First-principles data

* As1 Cr1 Hf1 in P31m, molybdenum replacing chromium, 1 of 9 replaced: r²SCAN (remark: doubtful: it includes the strain energy of another functional's geometry) energy of substitution -0.42 eV
* Y5Ru2O12 in C2/m, Rh substituting for Ru, 1 in 4: mBEEF (remark: doubtful: it includes the strain energy of another functional's geometry) energy of substitution 1.01 eV
* θ-manganese mononitride, magnesium replacing manganese, 1 of 16 replaced: r2SCAN+rVV10 energy of substitution -0.90 eV
* Cd3Hg2Zn2S7 in Cm, Al substituting for Hg (site 1 of 2), 1 in 6: HSE06 (remark: doubtful: it includes the strain energy of another functional's geometry) energy of substitution -1.53 eV
* anti-ThCr2Si2-type La2BiO2, cadmium replacing bismuth, 1 of 5 replaced: BEEF-vdW (remark: doubtful: it includes the strain energy of another functional's geometry) energy of substitution 0.91 eV
* Au8 Ca3 Si3 in P-1, silver replacing gold (site 4 of 4), 1 of 16 replaced: SevenNet-l3i5 (machine-learned potential) energy of substitution 0.28 eV
* hexagonal molybdenum monophosphide, zinc replacing molybdenum, 1 of 27 replaced: BLYP (remark: doubtful: it includes the strain energy of another functional's geometry) energy of substitution 2.39 eV
* SrPtPd2As in C2/m, Ca substituting for Sr, 1 in 6: PET-OMat-S (machine-learned potential) energy of substitution 0.01 eV
* GaAlNP in P-4m2, Pb substituting for Al, 1 in 8: HSE06 energy of substitution 3.63 eV
* C2 Hf2 N3 Zr3 in R3m, fluorine replacing carbon (next to 3 Hf and 3 Zr), 1 of 8 replaced: HSE06 (remark: doubtful) energy of substitution -1.34 eV
* Al2 Nb1 Ru3 in P4/mmm, gallium replacing aluminum, 1 of 8 replaced: BEEF-vdW (remark: doubtful: it includes the strain energy of another functional's geometry) energy of substitution 0.73 eV
* As1 Mo1 Ni1 in P-62m, lead replacing arsenic (3-fold site), 1 of 9 replaced: r2SCAN+SOC (remark: doubtful: it includes the strain energy of another functional's geometry) energy of substitution 2.87 eV
* In1 Pd2 Sb1 in P-6m2, magnesium replacing indium, 1 of 8 replaced: optB88-vdW (remark: doubtful: it includes the strain energy of another functional's geometry) energy of substitution -0.21 eV
* wurtzite indium(III) nitride, antimony replacing nitrogen, 1 of 18 replaced: PET-MAD-S 1.6 (machine-learned potential) energy of substitution 2.83 eV
* Sc2Ni in Fd-3m, Fe substituting for Ni, 1 in 8: r2SCAN+rVV10 energy of substitution 1.45 eV
* Al1 N3 Zr4 in P6_3/mmc, carbon replacing nitrogen (site 1 of 2), 1 of 18 replaced: r²SCAN energy of substitution 1.42 eV